DFT results

Calculations on a Cs dopant on a K site in scheelite-type KO4Ru (substituted fraction x = 1/4) with HSE06 (remark: doubtful: it includes the strain energy of another functional's geometry) yield a substitution energy E_sub of 0.09 eV. With r²SCAN, we obtain for a neutral Pb-on-Fe antisite (site 2 of 2) in Fe2O14P4Pb (P-1) (calculated in a cell of 42 atoms) (remark: not the ground state) a calculated largest energy gap near the Fermi level of 1.244 eV and a calculated energy of the lowest unoccupied state relative to the highest occupied state of 0.347 eV. Calculations on BiY5Zn2 (I4/mcm) with BEEF-vdW yield a DOS within ~0.4 eV of E_F of 0.994 states/eV per atom. Calculations on AlGa2In3Te6 (Cm) with PET-OMat-S (machine-learned potential) yield a ΔH_f of -0.26 eV/atom.